Simulation summary

[r2SCAN] LaCu2ScO2Se2 in P4mm, tetragonal: strongest infrared line = 302 cm-1, strongest infrared line's intensity = 3418 km/mol, total infrared intensity = 6554 km/mol, highest polar longitudinal frequency = 566 cm-1
[r2SCAN] Cu4TiTe4 in I-42m: strongest infrared line = 277 cm-1, strongest infrared line's intensity = 190 km/mol, total infrared intensity = 408 km/mol, highest polar longitudinal frequency = 285 cm-1
[r2SCAN and HSE06] Bi2Cu(SeO3)4 in P21/c, monoclinic: strongest infrared line = 627 cm-1, strongest infrared line's intensity = 2456 km/mol, total infrared intensity = 13514 km/mol, highest polar longitudinal frequency = 833 cm-1
[r2SCAN] CuInAl4Se8 in C2, monoclinic: strongest infrared line = 300 cm-1, strongest infrared line's intensity = 866 km/mol, total infrared intensity = 4041 km/mol, highest polar longitudinal frequency = 417 cm-1
[r2SCAN+rVV10 and r2SCAN] La3BiS6 in R-3, rhombohedral: strongest infrared line = 214 cm-1, strongest infrared line's intensity = 1983 km/mol, total infrared intensity = 6180 km/mol, highest polar longitudinal frequency = 316 cm-1
[r2SCAN+U and HSE06] NiTi2O5 in C2/c, monoclinic: strongest infrared line = 397 cm-1, strongest infrared line's intensity = 1580 km/mol, total infrared intensity = 12020 km/mol, highest polar longitudinal frequency = 891 cm-1
[r2SCAN] Ca6GeO8 in Fm-3m: strongest infrared line = 310 cm-1, strongest infrared line's intensity = 3351 km/mol, total infrared intensity = 10127 km/mol, highest polar longitudinal frequency = 597 cm-1
[r2SCAN+rVV10 and r2SCAN] Sn2OF2 in C2/m: strongest infrared line = 529 cm-1, strongest infrared line's intensity = 1074 km/mol, total infrared intensity = 3066 km/mol, highest polar longitudinal frequency = 639 cm-1
[r2SCAN] magnesium cobalt sulfide (MgCo2S4) in Fd-3m, cubic: strongest infrared line = 409 cm-1, strongest infrared line's intensity = 296 km/mol, total infrared intensity = 843 km/mol, highest polar longitudinal frequency = 415 cm-1
[r2SCAN] K2TiSi3O9 in R3: strongest infrared line = 909 cm-1, strongest infrared line's intensity = 2708 km/mol, total infrared intensity = 14134 km/mol, highest polar longitudinal frequency = 1119 cm-1
[r2SCAN] La2Cu2O2TeSe in P4mm, tetragonal: strongest infrared line = 292 cm-1, strongest infrared line's intensity = 2904 km/mol, total infrared intensity = 5558 km/mol, highest polar longitudinal frequency = 526 cm-1
[r2SCAN+U and PBEsol+U] V3S5 in P1, triclinic: strongest infrared line = 151 cm-1, strongest infrared line's intensity = 394 km/mol, total infrared intensity = 3326 km/mol, highest polar longitudinal frequency = 433 cm-1
[r2SCAN] SrBiO2(NO3) in Cm, monoclinic: strongest infrared line = 312 cm-1, strongest infrared line's intensity = 1274 km/mol, total infrared intensity = 5023 km/mol, highest polar longitudinal frequency = 1490 cm-1
[r2SCAN] CaZn2F6 in C2/m, monoclinic: strongest infrared line = 338 cm-1, strongest infrared line's intensity = 414 km/mol, total infrared intensity = 2111 km/mol, highest polar longitudinal frequency = 523 cm-1
[r2SCAN and HSE06] SrCu(SeO3)2 in C2/c, monoclinic: strongest infrared line = 652 cm-1, strongest infrared line's intensity = 1762 km/mol, total infrared intensity = 4913 km/mol, highest polar longitudinal frequency = 865 cm-1
[r2SCAN] Ti3Ni4Sb4 in I-42m, tetragonal: strongest infrared line = 262 cm-1, strongest infrared line's intensity = 1773 km/mol, total infrared intensity = 3954 km/mol, highest polar longitudinal frequency = 296 cm-1